K2Cu2IrO6 [R-3m]; r²SCAN+U; formation enthalpy: -1.0 eV atom⁻¹